| Crystal | Space group | Case | Method | Remark | Result |
|---|---|---|---|---|---|
| ordered W0.5Mo0.5S2 | Cm | substitutional scandium impurity at the molybdenum site (site 1 of 2), 1 of 6 replaced | r2SCAN+D3(BJ) | doubtful | total spin moment ms of the cell 0.236 Bohr magnetons; maximum spin magnetic moment on a single atom 0.076 Bohr magnetons |
| Y2Sc2In3N7 | C2/m | neutral Y vacancy, 42-atom cell | r2SCAN+rVV10 | doubtful: the moment doesn't fit the electron count, so bands are partly filled on this k-mesh | total spin moment ms of the cell 2.28 Bohr magnetons; maximum spin magnetic moment on a single atom 0.387 Bohr magnetons |
| LiVF6 | C2/m | neutral fluorine vacancy defect (site 1 of 2), 32-atom simulation cell | r2SCAN+D3(BJ)-ATM | - | total spin moment ms of the cell 1 Bohr magnetons; maximum spin magnetic moment on a single atom 0.587 Bohr magnetons |
| wurtzite BeO | P63mc | P substituting for O, 6.25% P | r²SCAN | - | total spin moment ms of the cell 1 Bohr magnetons; maximum spin magnetic moment on a single atom 0.310 Bohr magnetons |
| infinite-layer SrCuO2 | P4/mmm | Ni substituting for Cu, 1 in 8 | HSE12s | doubtful | total spin moment ms of the cell 1 Bohr magnetons |
| FrSrF3 | Pm-3m | neutral Sr vacancy, 35-atom cell | r2SCAN+rVV10 | - | total spin moment ms of the cell 2 Bohr magnetons; maximum spin magnetic moment on a single atom 0.254 Bohr magnetons |
| stannite copper zinc silicon sulfide | I-42m | substitutional indium impurity at the zinc site, 1 of 4 replaced | GGA-PBEsol | doubtful | total spin moment ms of the cell 0.108 Bohr magnetons; maximum spin magnetic moment on a single atom 0.025 Bohr magnetons |
| YSc2In3N6 | P4/mmm | neutral indium vacancy defect (site 1 of 2), 48-atom simulation cell | GGA-PBEsol | doubtful: the moment doesn't fit the electron count, so bands are partly filled on this k-mesh | total spin moment ms of the cell 0.633 Bohr magnetons; maximum spin magnetic moment on a single atom 0.084 Bohr magnetons |
| Bi2Sb2Se3Te3 | - | neutral bismuth on the tellurium site (3-fold site) in a sheet, 20-atom simulation cell | TASK | - | total spin moment ms of the cell 1 Bohr magnetons; maximum spin magnetic moment on a single atom 0.230 Bohr magnetons |
| rutile germanium dioxide | - | substitutional ruthenium impurity at the germanium site, 1 of 8 replaced | mBEEF | - | total spin moment ms of the cell 2 Bohr magnetons; maximum spin magnetic moment on a single atom 1.472 Bohr magnetons |
| CoS2Cl2 | C2/m | substitutional phosphorus impurity at the sulfur site (3-fold site), 1 of 12 replaced | r2SCAN+rVV10 | - | total spin moment ms of the cell 1 Bohr magnetons; maximum spin magnetic moment on a single atom 0.269 Bohr magnetons |
| CdAs2 (cadmium diarsenide) | I4_122 | substitutional indium impurity at the arsenic site, 1 of 16 replaced | r2SCAN+D4 | - | total spin moment ms of the cell 0.000 Bohr magnetons; maximum spin magnetic moment on a single atom 0.000 Bohr magnetons |
| CuMnGaS3 | P1 | neutral Cu-on-S antisite (next to 2 Cu, 1 Ga and 1 Mn), 36-atom cell | r²SCAN | - | total spin moment ms of the cell 1 Bohr magnetons; maximum spin magnetic moment on a single atom 4.261 Bohr magnetons |
| K4OBr2 | I4/mmm | substitutional selenium impurity at the bromine site, 1 of 10 replaced | TASK | - | total spin moment ms of the cell 1 Bohr magnetons; maximum spin magnetic moment on a single atom 0.179 Bohr magnetons |
| orthorhombic magnesium germanium nitride | - | substitutional arsenic impurity at the magnesium site, x_As = 12.5% | r2SCAN+rVV10 | - | total spin moment ms of the cell 1 Bohr magnetons; maximum spin magnetic moment on a single atom 0.234 Bohr magnetons |
| o-hafnium oxide | Pca2_1 | substitutional yttrium impurity at the hafnium site, x_Y = 12.5% | AM05 | - | total spin moment ms of the cell 0.973 Bohr magnetons; maximum spin magnetic moment on a single atom 0.153 Bohr magnetons |
| In6GaP3As4 | R3m | substitutional germanium impurity at the indium site (site 3 of 6), x_Ge = 5.56% | r²SCAN | doubtful | total spin moment ms of the cell 0.385 Bohr magnetons; maximum spin magnetic moment on a single atom 0.056 Bohr magnetons |
| In3GaAl2P6 | Pm | neutral phosphorus vacancy defect (site 2 of 6), 24-atom simulation cell | TM | doubtful | total spin moment ms of the cell 0.341 Bohr magnetons; maximum spin magnetic moment on a single atom 0.047 Bohr magnetons |
| Y2GeO5 (yttrium oxyorthogermanate) | C2/c | substitutional copper impurity at the germanium site, 1 of 4 replaced | r2SCAN+rVV10 | - | total spin moment ms of the cell 3 Bohr magnetons; maximum spin magnetic moment on a single atom 1.054 Bohr magnetons |
| AgCrTiS4 | P2/m | substitutional magnesium impurity at the silver site (site 1 of 2), 1 of 4 replaced | r²SCAN | doubtful: the moment doesn't fit the electron count, so bands are partly filled on this k-mesh | total spin moment ms of the cell 11.56 Bohr magnetons; maximum spin magnetic moment on a single atom 2.841 Bohr magnetons |
| cubic barium zirconate | - | substitutional bromine impurity at the oxygen site, 1 of 24 replaced | rev-vdW-DF2 | doubtful | total spin moment ms of the cell 0.028 Bohr magnetons; maximum spin magnetic moment on a single atom 0.005 Bohr magnetons |
| SrAl4O7 (strontium dialuminate) | C2/c | substitutional cadmium impurity at the aluminum site (site 1 of 2), 1 of 16 replaced | GGA-PBEsol | - | total spin moment ms of the cell 1 Bohr magnetons; maximum spin magnetic moment on a single atom 0.186 Bohr magnetons |
| Ca2Bi2O7 | Imma | substitutional zirconium impurity at the bismuth site (site 1 of 2), 1 of 8 replaced | DFT-LDA | doubtful | total spin moment ms of the cell 0.000 Bohr magnetons; maximum spin magnetic moment on a single atom 0.000 Bohr magnetons |
| In2GaAl3Sb6 | P3m1 | neutral In vacancy (site 2 of 2), 36-atom cell | B1WC | doubtful | total spin moment ms of the cell 0.000 Bohr magnetons; maximum spin magnetic moment on a single atom 0.035 Bohr magnetons |